First-principles data

Formula, Symmetry, System, Method, Result, lab value
BaThBr6, Pmma, -, DFT (r2SCAN), calculated density 5.45 g cm⁻³; ΔE vs. competing phases 53 meV/atom; E_coh 4.14 eV atom⁻¹, -
Hf2PTe2, R-3m, -, HSE06+D3, calculated density 9.32 g cm⁻³; ΔE vs. competing phases -15 meV/atom, -
beta-dipotassium ditelluride, -, -, r2SCAN+rVV10, calculated density 3.41 g cm⁻³; ΔE vs. competing phases 17 meV/atom; E_coh 2.71 eV atom⁻¹, -
B2 PdIn, -, -, DFT (r2SCAN), calculated density 10.53 g cm⁻³; E_coh 3.82 eV atom⁻¹; DOS at the Fermi level 0.31 per eV per atom, -
TaI3Br, P-1, -, r2SCAN+rVV10, calculated density 6.10 g cm⁻³; ΔE vs. competing phases 11 meV/atom; E_coh 3.50 eV atom⁻¹, -
LaBe2H7, R-3, -, DFT (r2SCAN), calculated density 2.98 g cm⁻³; ΔE vs. competing phases 26 meV/atom; E_coh 3.09 eV atom⁻¹, -
CdRhF6, R-3, -, DFT (r2SCAN), calculated density 4.99 g cm⁻³; ΔE vs. competing phases -38 meV/atom; E_coh 3.48 eV atom⁻¹, -
Rh3Se8, R-3, -, DFT (r2SCAN), calculated density 7.16 g cm⁻³; ΔE vs. competing phases -34 meV/atom; E_coh 3.78 eV atom⁻¹; DOS at the Fermi level 0.27 per eV per atom, -
NiPt2Zn, I4/mmm, -, DFT (PBE), calculated density 15.23 g cm⁻³; ΔE vs. competing phases 18 meV/atom; E_coh 4.55 eV atom⁻¹; DOS at the Fermi level 1.20 per eV per atom, -
Mn2RhPt2, I4/mmm, -, DFT (r2SCAN), calculated density 13.91 g cm⁻³; ΔE vs. competing phases 108 meV/atom; E_coh 5.15 eV atom⁻¹; DOS at the Fermi level 0.71 per eV per atom, -
VCrNiAl7, I4/mmm, no spin, DFT (r2SCAN), calculated density 4.24 g cm⁻³; E_coh 4.07 eV atom⁻¹; DOS at the Fermi level 0.334 per eV per atom, -
BaLaCuTe3, Cmcm, -, r2SCAN+rVV10, calculated density 6.05 g cm⁻³; ΔE vs. competing phases -1 meV/atom; E_coh 4.54 eV atom⁻¹, -
AgAuF5, Imma, -, DFT (r2SCAN), calculated density 5.05 g cm⁻³; ΔE vs. competing phases 34 meV/atom; E_coh 2.75 eV atom⁻¹, -
ZrVSi, I4/mmm, -, DFT (r2SCAN), calculated density 5.77 g cm⁻³; DOS at the Fermi level 0.49 per eV per atom, -
SrLa4Bi4Te, I4/mmm, -, DFT (r2SCAN), calculated density 7.19 g cm⁻³; ΔE vs. competing phases 16 meV/atom; E_coh 4.33 eV atom⁻¹; DOS at the Fermi level 0.025 per eV per atom, -
CsAgC4Cl2, P2_1/m, -, r2SCAN+rVV10, calculated density 4.03 g cm⁻³; ΔE vs. competing phases 37 meV/atom; E_coh 5.40 eV atom⁻¹; DOS at the Fermi level 0.00 per eV per atom, -
Y2CuCoO6, R-3, -, r2SCAN+rVV10, calculated density 6.34 g cm⁻³; ΔE vs. competing phases 48 meV/atom; E_coh 5.96 eV atom⁻¹, -
Rb2MnTe2, Ibam, -, r2SCAN+rVV10, calculated density 4.12 g cm⁻³; ΔE vs. competing phases -34 meV/atom; E_coh 3.11 eV atom⁻¹, -
Cs2PbSe2, C2/m, -, DFT (PBE), calculated density 4.99 g cm⁻³; E_coh 2.84 eV atom⁻¹, -
HgTe, Pm-3n, -, DFT (r2SCAN), calculated density 6.13 g cm⁻³; ΔE vs. competing phases 104 meV/atom; E_coh 1.46 eV atom⁻¹; DOS at the Fermi level 0.01 per eV per atom, "HgTe (F-43m): cohesive energy = 1.6 eV per atom (298 K); HgTe (zincblende, F-43m): density = 8.2 g/cm³"
V2CoRu, Fm-3m, -, DFT-LDA, calculated density 8.99 g cm⁻³; DOS at the Fermi level 1.28 per eV per atom, -
rubidium copper trichloride, Pbcn, -, DFT (r2SCAN), calculated density 3.27 g cm⁻³; ΔE vs. competing phases -7 meV/atom; E_coh 3.08 eV atom⁻¹, -
TaRh3H, Pm-3m, -, DFT (PBE), calculated density 13.31 g cm⁻³; ΔE vs. competing phases 7 meV/atom; E_coh 6.00 eV atom⁻¹; DOS at the Fermi level 0.61 per eV per atom, -
Na5Ag2F8, Immm, -, DFT (r2SCAN), calculated density 3.98 g cm⁻³; E_coh 3.58 eV atom⁻¹, -